{"formula": "bare α-Al2O3(0001)", "case": "surface Al atom (bonded to 3 O, and to C of the adsorbate; 0.2 Å above the adsorbate-free surface's top heavy atom) beside intact adsorbed CO, coverage 0.73 per nm²", "xc": "PBEsol ΔSCF on r²SCAN+rVV10 geometries", "remark": "its calibration, in a metal, may not carry over", "BE(Al 2p3/2) relative to E_vac of the surface prior to adsorption (single-line experimental calibration) [eV]": 78.67}